First-principles data

## zinc blende indium monophosphide [F-43m, No. 216], In on the P site, charge +2, spin 1, about C3v symmetry, nucleus: In with 4 In at 2.85 to 3.34 Å, part of the defect and with the most spin
r2SCAN on HSE06 geometries results
remark: the ground state is unsure
integrated spin magnetization in the atom's Voronoi volume: 0.617 electrons

## the gas-phase dissociation P(SiMe3)Cl2 → P(SiMe3)Cl + Cl
ωB97M-V//ωB97X-D3(BJ) results
remark: not checked against measurements
bond dissociation energy at 0 K: 3.45 eV